DFT results

| compound | space group | theory | remark | formation energy referenced to the P63mc phases of AlN and InN [meV atom⁻¹] |
|---|---|---|---|---|
| InAl3N4 | P6_3mc | RPBE | doubtful: it includes the strain energy of another functional's geometry | 44.27 |